## the 180° domain wall on (100) in tetragonal BaTiO3, at -1% biaxial strain across the polar axis
LDA on r2SCAN+rVV10 geometries results
remark: not checked against measurements
wall energy: 16.5 mJ/m²

## GeS2 glass, reaction Ge-S + HF → Ge-F + H-S of one molecule with one Ge-S bond, initial state with the molecule next to one representative site: d(Ge–S) = 2.23 Å, ∠Ge–S–Ge = 109°, attacked Ge neighbors 4 S, leaving S neighbors 2 Ge
r2SCAN+rVV10 results
remark: a learned potential made the glass
Bader charge of the attacked Ge: 1.39 e
Bader charge of the leaving S: -0.72 e
Bader charge of the molecule's F: -0.79 e
Bader charge of the transferred H: 0.72 e

## W (space group #229), substitutional Ni (W site) at the 1/2⟨111⟩ dislocation of edge character, slip vector 1/2⟨111⟩ on (110), line sense along ⟨112⟩, one defect per 7.7 Å of dislocation length
r2SCAN on PBEsol geometries results
remark: this method missed its lab check
binding energy to the dislocation (positive if they attract): 1.96 eV

## hydroxylated α-Al2O3(0001) slab bearing 15.3 bridging OH per square nanometer of surface, band of the O-H stretch of hydrogen-bonded OH bonded to two Al (the 4th highest in wavenumber of 4 such; one mode per cell) at the reacting site before the step O-H* + O-MoF5* → (O)2MoF4* + HF (earlier: MoF6 binds at O-H and loses F as HF), slab model with a cell area of 1.4 nm²
GGA-PBEsol results
remark: not checked against measurements
infrared intensity (per cell, field normal to the surface): 0.2 km/mol